Q: What does DD-RSH-CAM give for substitutional Ir on the Ge site (Ir(Ge)) in ordered GeSe₀.₇₅S₀.₂₅ (space group P1̄, #2) (chemically ordered alloy, 2i lattice site, coordination shell of 1 S and 2 Se with mean radius 2.53 Å) (remark: a charge may not be stable)?
A: The zero-phonon line (ZPL) for electron capture at q = +1 is 0.76 eV, the relaxation energy E_rel (electron capture, initial charge +1) is 0.27 eV, the mean phonon energy ħω for electron capture at q = +1 is 23 meV, the Huang–Rhys factor (lower bound) for electron capture in the +1 charge state is 12.2, the classical electron capture barrier ΔEb (initial charge +1) is 0.21 eV and the emission peak energy for radiative electron capture in charge state +1 is 0.48 eV.

Task: estimate the r²SCAN with HSE06 band edges result for interstitial Ru in ZrSiO4 (space group I41/amd) (remark: a lower state may be missing; a charge may not be stable).
Answer: ZPL energy for hole capture by the +1 charge state 3.96 eV, Franck–Condon relaxation energy on hole trapping by the +1 charge state 1.67 eV, average phonon energy for hole capture in charge state +1 57 meV, HR factor S, lower limit (h⁺ capture, charge state +1) 29.5, classical activation energy for non-radiative capture of a hole by the defect with charge +1 0.78 eV and FWHM at 300 K of the luminescence from hole capture by a centre of charge +1 0.81 eV

Q: What does r²SCAN with HSE06 band edges give for I on C's site in C (space group Fd-3m) (remark: an unsure finite-size correction)?
A: The zero-phonon line (ZPL) for electron capture at q = +2 is 3.29 eV, the relaxation energy E_rel (electron capture, initial charge +2) is 0.40 eV, the mean phonon energy ħω for electron capture at q = +2 is 100 meV, the Huang–Rhys factor (lower bound) for electron capture in the +2 charge state is 4.0, the classical electron capture barrier ΔEb (initial charge +2) is 5.28 eV and the photoluminescence linewidth at 300 K for recombination of a conduction-band electron with the defect in charge state +2 is 0.48 eV.

Task: estimate the r²SCAN+rVV10 with HSE06 band edges result for substitutional I on the Sb site (I(Sb)) in aluminum antimonide (AlSb).
Answer: ZPL energy for hole capture by the 0 charge state 1.19 eV, Franck–Condon relaxation energy on hole trapping by the 0 charge state 0.23 eV and FWHM at 300 K of the luminescence from hole capture by a centre of charge 0 0.27 eV

Q: What does r²SCAN+rVV10 with HSE06 band edges give for an Au interstitial defect (Auᵢ) in GeAsSe (space group Pnna, #52) (remark: a lower state may be missing)?
A: The ZPL energy for hole capture by the -1 charge state is 1.46 eV, the Franck–Condon relaxation energy on hole trapping by the -1 charge state is 0.33 eV and the FWHM at 300 K of the luminescence from hole capture by a centre of charge -1 is 0.31 eV.

Q: What does r²SCAN with HSE06 band edges give for substitutional Ir on the Al site (Ir(Al)) in ordered Ga₀.₈₇₅Al₀.₁₂₅As (space group F4̄3m, #216) (ordered alloy) (remark: a lower state may be missing)?
A: The zero-phonon line (ZPL) for electron capture at q = +1 is 0.80 eV.

Task: estimate the DD-RSH-CAM result for Re on Al's site in CuAu-ordered GaAlAs2 (space group P-4m2) (an ordered alloy).
Answer: zero-phonon line (ZPL) for electron capture at q = +1 1.44 eV, relaxation energy E_rel (electron capture, initial charge +1) 0.08 eV, emission peak energy for radiative electron capture in charge state +1 1.36 eV and photoluminescence linewidth at 300 K for recombination of a conduction-band electron with the defect in charge state +1 0.15 eV

Task: estimate the DD-RSH-CAM result for a bismuth substitutional on aluminum in InAl3P4 (space group P-43m) (chemically ordered alloy).
Answer: ZPL energy for hole capture by the 0 charge state 1.28 eV, Franck–Condon relaxation energy on hole trapping by the 0 charge state 0.17 eV, average phonon energy for hole capture in charge state 0 39 meV, HR factor S, lower limit (h⁺ capture, charge state 0) 4.3, classical activation energy for non-radiative capture of a hole by the defect with charge 0 1.82 eV and PL band maximum ħω_max for radiative capture of a VBM hole in charge state 0 1.11 eV

Task: estimate the DD-RSH-CAM result for substitutional Au on the Zn site (Au(Zn)) in ordered Mg₀.₁₂₅Zn₀.₈₇₅Se (space group F4̄3m, #216) (chemically ordered alloy, 4b site, 4 Se neighbors, mean bond length 2.47 Å) (remark: a charge may not be stable; this method missed its lab check on levels).
Answer: zero-phonon line (ZPL) for electron capture at q = 0 2.09 eV, relaxation energy E_rel (electron capture, initial charge 0) 0.24 eV, mean phonon energy ħω for electron capture at q = 0 25 meV, Huang–Rhys factor (lower bound) for electron capture in the 0 charge state 9.7, classical electron capture barrier ΔEb (initial charge 0) 3.60 eV and emission peak energy for radiative electron capture in charge state 0 1.85 eV

Q: What does r²SCAN with HSE06 band edges give for P on Al's site in InAl3As4 (space group P-43m) (an ordered alloy)?
A: The ZPL energy for hole capture by the 0 charge state is 1.12 eV, the Franck–Condon relaxation energy on hole trapping by the 0 charge state is 0.15 eV, the average phonon energy for hole capture in charge state 0 is 31 meV, the HR factor S, lower limit (h⁺ capture, charge state 0) is 4.8, the classical activation energy for non-radiative capture of a hole by the defect with charge 0 is 1.58 eV and the FWHM at 300 K of the luminescence from hole capture by a centre of charge 0 is 0.22 eV.

Q: What does DD-RSH-CAM give for substitutional Fe on the Zn site (Fe(Zn)) in ordered Mg₀.₅Zn₀.₅O (space group Pmc2₁, #26) (ordered alloy) (remark: this method missed its lab check on levels)?
A: The ZPL energy for hole capture by the 0 charge state is 4.62 eV, the Franck–Condon relaxation energy on hole trapping by the 0 charge state is 1.30 eV, the average phonon energy for hole capture in charge state 0 is 71 meV, the HR factor S, lower limit (h⁺ capture, charge state 0) is 18.2, the classical activation energy for non-radiative capture of a hole by the defect with charge 0 is 2.13 eV and the PL band maximum ħω_max for radiative capture of a VBM hole in charge state 0 is 3.32 eV.

Q: What does r²SCAN+rVV10 with HSE06 band edges give for interstitial Pd in Ge4SeS3 (space group P-1) (an ordered alloy) (remark: a lower state may be missing; a charge may not be stable)?
A: The zero-phonon line (ZPL) for electron capture at q = +1 is 1.32 eV, the relaxation energy E_rel (electron capture, initial charge +1) is 0.36 eV and the photoluminescence linewidth at 300 K for recombination of a conduction-band electron with the defect in charge state +1 is 0.33 eV.

Q: What does r²SCAN with HSE06 band edges give for substitutional Rh on the B site (Rh(B)) in zinc-blende boron phosphide (space group F4̄3m, #216) (remark: not converged with the cell's size)?
A: The ZPL energy for hole capture by the 0 charge state is 0.98 eV, the Franck–Condon relaxation energy on hole trapping by the 0 charge state is 0.32 eV, the average phonon energy for hole capture in charge state 0 is 38 meV, the HR factor S, lower limit (h⁺ capture, charge state 0) is 8.3, the classical activation energy for non-radiative capture of a hole by the defect with charge 0 is 0.34 eV and the FWHM at 300 K of the luminescence from hole capture by a centre of charge 0 is 0.33 eV.

Q: What does HSE06 hybrid DFT give for substitutional Li on the Ge site (Li(Ge)) in rutile germania (space group P4₂/mnm, #136)?
A: The zero-phonon line (ZPL) for electron capture at q = -2 is 2.35 eV, the relaxation energy E_rel (electron capture, initial charge -2) is 1.43 eV, the mean phonon energy ħω for electron capture at q = -2 is 62 meV, the Huang–Rhys factor (lower bound) for electron capture in the -2 charge state is 23.2, the classical electron capture barrier ΔEb (initial charge -2) is 0.15 eV and the emission peak energy for radiative electron capture in charge state -2 is 0.92 eV.

Task: estimate the HSE06 hybrid DFT result for Ba on Ga's site in Ga3AlP4 (space group P-43m) (an ordered alloy) (remark: not checked against measurements).
Answer: zero-phonon line (ZPL) for electron capture at q = 0 1.32 eV, relaxation energy E_rel (electron capture, initial charge 0) 0.28 eV, mean phonon energy ħω for electron capture at q = 0 22 meV, classical electron capture barrier ΔEb (initial charge 0) 1.00 eV, emission peak energy for radiative electron capture in charge state 0 1.05 eV and photoluminescence linewidth at 300 K for recombination of a conduction-band electron with the defect in charge state 0 0.29 eV

Q: What does DD-RSH-CAM give for B on Si's site in 4H-SiC (space group P63mc) (on the 2b site with 4 C neighbours at a mean 1.89 Å) (remark: this method missed its lab check on levels)?
A: The zero-phonon line (ZPL) for electron capture at q = 0 is 2.89 eV, the relaxation energy E_rel (electron capture, initial charge 0) is 0.99 eV, the mean phonon energy ħω for electron capture at q = 0 is 61 meV, the Huang–Rhys factor (lower bound) for electron capture in the 0 charge state is 16.1, the classical electron capture barrier ΔEb (initial charge 0) is 0.91 eV and the emission peak energy for radiative electron capture in charge state 0 is 1.90 eV.

Q: What does HSE06 hybrid DFT give for interstitial Cr in Pb2ZrTiO6 (space group R3m) (remark: a lower state may be missing; this method missed its lab check on levels)?
A: The ZPL energy for hole capture by the +2 charge state is 1.96 eV, the Franck–Condon relaxation energy on hole trapping by the +2 charge state is 0.69 eV, the average phonon energy for hole capture in charge state +2 is 55 meV, the classical activation energy for non-radiative capture of a hole by the defect with charge +2 is 0.58 eV, the PL band maximum ħω_max for radiative capture of a VBM hole in charge state +2 is 1.27 eV and the FWHM at 300 K of the luminescence from hole capture by a centre of charge +2 is 0.52 eV.

Task: estimate the HSE06 hybrid DFT result for substitutional Ti on the Hf site (Ti(Hf)) in 1T-hafnium disulphide (remark: this method missed its lab check on levels).
Answer: ZPL energy for hole capture by the -1 charge state 1.39 eV, Franck–Condon relaxation energy on hole trapping by the -1 charge state 0.43 eV, average phonon energy for hole capture in charge state -1 36 meV, HR factor S, lower limit (h⁺ capture, charge state -1) 12.2, classical activation energy for non-radiative capture of a hole by the defect with charge -1 0.52 eV and PL band maximum ħω_max for radiative capture of a VBM hole in charge state -1 0.95 eV

Q: What does r²SCAN+rVV10 with HSE06 band edges give for a P interstitial defect (Pᵢ) in ordered Mg₀.₅Zn₀.₅Se (space group P4̄m2, #115) (ordered alloy) (remark: a lower state may be missing)?
A: The zero-phonon line (ZPL) for electron capture at q = +1 is 1.54 eV and the relaxation energy E_rel (electron capture, initial charge +1) is 1.43 eV.

Task: estimate the HSE06 hybrid DFT result for Pt on Al's site in InAl7N8 (space group Cm) (an ordered alloy, on the 2a site with 4 N neighbours at a mean 1.91 Å).
Answer: ZPL energy for hole capture by the -1 charge state 2.44 eV, Franck–Condon relaxation energy on hole trapping by the -1 charge state 0.55 eV, average phonon energy for hole capture in charge state -1 74 meV, HR factor S, lower limit (h⁺ capture, charge state -1) 7.4, classical activation energy for non-radiative capture of a hole by the defect with charge -1 1.63 eV and PL band maximum ħω_max for radiative capture of a VBM hole in charge state -1 1.89 eV

Q: What does HSE06 hybrid DFT give for Bi on Ga's site in GaAl3P4 (space group P-43m) (an ordered alloy)?
A: The ZPL energy for hole capture by the 0 charge state is 1.19 eV, the Franck–Condon relaxation energy on hole trapping by the 0 charge state is 0.15 eV, the average phonon energy for hole capture in charge state 0 is 43 meV, the HR factor S, lower limit (h⁺ capture, charge state 0) is 3.5, the classical activation energy for non-radiative capture of a hole by the defect with charge 0 is 1.79 eV and the PL band maximum ħω_max for radiative capture of a VBM hole in charge state 0 is 1.04 eV.

Task: estimate the r²SCAN with HSE06 band edges result for substitutional Se on the O site (Se(O)) in yttrium aluminum garnet (Y₃Al₅O₁₂) (remark: a charge may not be stable).
Answer: zero-phonon line (ZPL) for electron capture at q = +1 4.03 eV, relaxation energy E_rel (electron capture, initial charge +1) 1.20 eV, mean phonon energy ħω for electron capture at q = +1 64 meV, Huang–Rhys factor (lower bound) for electron capture in the +1 charge state 18.7, classical electron capture barrier ΔEb (initial charge +1) 1.67 eV and photoluminescence linewidth at 300 K for recombination of a conduction-band electron with the defect in charge state +1 0.71 eV

Task: estimate the DD-RSH-CAM result for substitutional Na on the Zn site (Na(Zn)) in ordered Mg₀.₂₅Zn₀.₇₅Se (space group P4̄3m, #215) (ordered alloy) (remark: a lower state may be missing; a charge may not be stable; this method missed its lab check on levels).
Answer: zero-phonon line (ZPL) for electron capture at q = 0 2.87 eV, relaxation energy E_rel (electron capture, initial charge 0) 0.44 eV, mean phonon energy ħω for electron capture at q = 0 24 meV, Huang–Rhys factor (lower bound) for electron capture in the 0 charge state 18.1, classical electron capture barrier ΔEb (initial charge 0) 3.36 eV and emission peak energy for radiative electron capture in charge state 0 2.43 eV

Q: What does r²SCAN with HSE06 band edges give for a Ta interstitial defect (Taᵢ) in rhombohedral BTO (space group R3m, #160) (remark: a lower state may be missing; an unsure finite-size correction; the guest may have taken a host atom's site)?
A: The zero-phonon line (ZPL) for electron capture at q = +5 is 2.31 eV.

Q: What does HSE06 hybrid DFT give for substitutional Ta on the Si site (Ta(Si)) in silicon carbodiimide nitride (Si₂CN₄) (space group Aea2, #41) (remark: this method missed its lab check on levels)?
A: The ZPL energy for hole capture by the 0 charge state is 3.22 eV, the Franck–Condon relaxation energy on hole trapping by the 0 charge state is 0.91 eV, the average phonon energy for hole capture in charge state 0 is 102 meV, the classical activation energy for non-radiative capture of a hole by the defect with charge 0 is 1.46 eV, the PL band maximum ħω_max for radiative capture of a VBM hole in charge state 0 is 2.31 eV and the FWHM at 300 K of the luminescence from hole capture by a centre of charge 0 is 0.73 eV.

Task: estimate the DD-RSH-CAM result for substitutional Sr on the Hf site (Sr(Hf)) in zircon-type hafnium orthosilicate (remark: a charge may not be stable).
Answer: zero-phonon line (ZPL) for electron capture at q = -1 6.88 eV, relaxation energy E_rel (electron capture, initial charge -1) 1.53 eV, mean phonon energy ħω for electron capture at q = -1 80 meV, Huang–Rhys factor (lower bound) for electron capture in the -1 charge state 19.0, classical electron capture barrier ΔEb (initial charge -1) 4.67 eV and emission peak energy for radiative electron capture in charge state -1 5.35 eV

Q: What does DD-RSH-CAM give for a K interstitial defect (Kᵢ) in Al₇BN₈ (space group Cm, #8) (ordered alloy) (remark: a lower state may be missing; the guest may have taken a host atom's site; the carriers may be the host's own; this method missed its lab check on levels)?
A: The ZPL energy for hole capture by the 0 charge state is 4.28 eV, the Franck–Condon relaxation energy on hole trapping by the 0 charge state is 1.62 eV, the PL band maximum ħω_max for radiative capture of a VBM hole in charge state 0 is 2.65 eV and the FWHM at 300 K of the luminescence from hole capture by a centre of charge 0 is 0.88 eV.

Q: What does HSE06 hybrid DFT give for substitutional Mn on the Zr site (Mn(Zr)) in orthorhombic PZO (remark: this method missed its lab check on levels)?
A: The ZPL energy for hole capture by the -2 charge state is 1.97 eV, the Franck–Condon relaxation energy on hole trapping by the -2 charge state is 1.59 eV, the average phonon energy for hole capture in charge state -2 is 53 meV, the HR factor S, lower limit (h⁺ capture, charge state -2) is 30.3 and the classical activation energy for non-radiative capture of a hole by the defect with charge -2 is 0.02 eV.

Q: What does r²SCAN+rVV10 with HSE06 band edges give for F on As's site in Al2SbAs (space group P-4m2) (an ordered alloy)?
A: The zero-phonon line (ZPL) for electron capture at q = +2 is 0.80 eV, the relaxation energy E_rel (electron capture, initial charge +2) is 0.36 eV and the classical electron capture barrier ΔEb (initial charge +2) is 0.13 eV.

Task: estimate the DD-RSH-CAM result for substitutional Au on the B site (Au(B)) in cubic boron nitride.
Answer: zero-phonon line (ZPL) for electron capture at q = 0 3.41 eV, relaxation energy E_rel (electron capture, initial charge 0) 0.47 eV, mean phonon energy ħω for electron capture at q = 0 123 meV, Huang–Rhys factor (lower bound) for electron capture in the 0 charge state 3.8, classical electron capture barrier ΔEb (initial charge 0) 4.66 eV and emission peak energy for radiative electron capture in charge state 0 2.94 eV

Task: estimate the DD-RSH-CAM result for substitutional Pb on the Ga site (Pb(Ga)) in ordered Ga₀.₅Al₀.₅Sb (space group P4̄m2, #115) (ordered alloy) (remark: not converged with the cell's size; a charge may not be stable; this method missed its lab check on levels).
Answer: ZPL energy for hole capture by the 0 charge state 0.92 eV, Franck–Condon relaxation energy on hole trapping by the 0 charge state 0.11 eV, average phonon energy for hole capture in charge state 0 22 meV, HR factor S, lower limit (h⁺ capture, charge state 0) 5.2, classical activation energy for non-radiative capture of a hole by the defect with charge 0 1.43 eV and PL band maximum ħω_max for radiative capture of a VBM hole in charge state 0 0.81 eV

Q: What does r²SCAN+rVV10 with HSE06 band edges give for K on Al's site in Al4Sb3As (space group P-43m) (an ordered alloy)?
A: The zero-phonon line (ZPL) for electron capture at q = 0 is 0.91 eV, the relaxation energy E_rel (electron capture, initial charge 0) is 0.37 eV, the mean phonon energy ħω for electron capture at q = 0 is 14 meV, the classical electron capture barrier ΔEb (initial charge 0) is 0.21 eV and the photoluminescence linewidth at 300 K for recombination of a conduction-band electron with the defect in charge state 0 is 0.33 eV.